With HISS, we obtain for the (11-20) surface of Li2BaSrSb2 in P-3m1 (12.1 Å film) an ionization potential of 3.98 eV.

Calculations on the (11-20) surface of RbCrVCl6 in P312 (6.2 Å film) with hybrid DFT (HSE06) yield a net magnetic moment of 0.67 μB per atom.

Calculations on neutral Pd<sub>Sn</sub> in Pd<sub>3</sub>AuSn<sub>2</sub>Sb<sub>6</sub> in R-3 (vs. pure elements, 24 atoms/cell) with MS0 (remark: doubtful: it includes the strain energy of another functional's geometry) yield a formation energy of 0.75 eV.

With DFT (PBEsol), we obtain for a NbCoAl(001) slab in Pnma (slab thickness = 10.9 Å) a work function of 4.07 eV.

Calculations on a FeCo<sub>3</sub>(11-20) slab in R-3m (slab thickness = 6.2 Å) with HISS yield a work function of 3.96 eV.

Calculations on Cd substituting for Al (site 5 of 5) in Ag3Al5 in P4mm (1 in 20) with DFT (r2SCAN) yield a lattice constant a of 2.877 Å, a lattice constant c of 15.91 Å, a mean distance from the doped site to its 12 nearest neighbours of 2.891 Å and a change in volume per atom of 1.041 %.

Calculations on a sheet of Bi4Sb2SeTe8 with r2SCAN+D3(BJ)-ATM yield a theoretical widest gap near the Fermi level of 0.960 eV and a theoretical gap between filled and empty levels of 0.960 eV.

Calculations on Ca<sub>3</sub>Pt<sub>4</sub>Si<sub>2</sub> in C2/m with DFT (PBEsol) yield a lowest optical phonon at the zone centre (negative if imaginary) of 52.26 cm⁻¹.

With hybrid DFT (HSE06), we obtain for a (110) thin film of PdAu<sub>8</sub> (~12 Å slab cut parallel to the {100} planes of the cubic parent structure) a theoretical band gap of 0.00 eV.

Calculations on La<sub>3</sub>Cu<sub>8</sub>Zn in P3m1 with r2SCAN+SOC yield a density of states within about 0.4 eV of the Fermi level of 0.553 states/eV per atom.

With SOGGA11, we obtain for neutral Pd<sub>S</sub> in PdPS in P2<sub>1</sub>3 (calculated in a cell of 24 atoms) a density of states within about 0.4 eV of the Fermi level of 0.463 states/eV per atom.

Calculations on Ca<sub>2</sub>ZrSnP<sub>2</sub>N<sub>2</sub> in P2/m with hybrid DFT (HSE06) yield a density of states within about 0.4 eV of the Fermi level of 0.062 states/eV per atom.

Calculations on an AlSnS<sub>2</sub>(11-20) slab in R-3m (slab thickness = 6.9 Å) with SCAN+rVV10 yield a density of states within about 0.2 eV of the Fermi level of 0.203 states/eV per atom.

Calculations on the (110) surface of AgCuIn2Bi2 in F222 (9.7 Å film) with HSEsol yield a theoretical band gap of 0.00 eV.

With rVV10, we obtain for a 2D sheet of PtSSe in C2/m (2 layers thick) a cleavage energy of 0.51 J/m².

Calculations on Sc<sub>4</sub>SiGeO<sub>10</sub> in I-4m2 with DFT (r2SCAN) yield a mean electron effective mass of 0.73 electron masses.

Calculations on a (110) film of NbPd2 (about 9 Å thick, with Ta for the outermost Nb) with HSE12s yield a work function of 4.79 eV.

With DFT (r2SCAN), we obtain for neutral H<sub>i</sub> in TiCoNi<sub>2</sub>Al<sub>4</sub> in P4/mmm (calculated in a cell of 32 atoms) a density of states within about 0.4 eV of the Fermi level of 0.510 states/eV per atom.

Calculations on a Li<sub>2</sub>BaGeO<sub>4</sub>(100) slab in I-42m (slab thickness = 5.4 Å) with BEEF-vdW (remark: doubtful: it includes the strain energy of another functional's geometry) yield a surface energy of 0.72 J/m².

Calculations on a PtCuAl<sub>3</sub>(11-20) slab in P3m1 (slab thickness = 8.4 Å) with DFT (r2SCAN) yield a work function of 4.74 eV.

Calculations on Na<sub>3</sub>CuHg<sub>2</sub>Ge<sub>2</sub>S<sub>8</sub> in C2 with hybrid DFT (HSE06) yield a volume of 23.8 Å³ per atom.

Calculations on a WRh<sub>3</sub>(10-10) slab in P6<sub>3</sub>/mmc (slab thickness = 14.1 Å) with DFT (r2SCAN) yield a density of states within about 0.2 eV of the Fermi level of 0.797 states/eV per atom.

Calculations on Se<sub>S</sub> (next to 3 Cu and 1 Ge) in Cu<sub>2</sub>GeS<sub>3</sub> in Imm2 (1 out of 15) with DFT (PBEsol) yield a density of states within about 0.4 eV of the Fermi level of 0.149 states/eV per atom.

Calculations on an ordered Ba<sub>0.5</sub>Ca<sub>0.5</sub>(100) slab in P4/nmm (slab thickness = 11.7 Å) with r2SCAN+SOC yield a work function of 2.47 eV.